DFT results

Crystal & Symmetry & Case & Theory & Result \\
\hline
Pt & Im-3m, No. 229 & - & DFT-PBE & density of states within about 0.2 eV of the Fermi level 1.005 states/eV per atom; mean Fermi velocity 6.590 10⁵ m/s; energy relative to the hcp structure 36.69 meV/atom \\
HfSe$_{2}$Te$_{2}$V & - & ultrathin sheet & DFT-PBEsol & density of states within about 0.2 eV of the Fermi level 0.507 states/eV per atom; spin polarisation near the Fermi level 62.62 %; largest spin moment on one atom 1.328 μB \\